Task: estimate the r2SCAN meta-GGA result for ZrCuGe in P4/nmm.
Answer: volume 16 Å³ per atom

Q: What does r²SCAN+rVV10 give for ThTe3 in P2_1/m?
A: The volume is 36 Å³ per atom.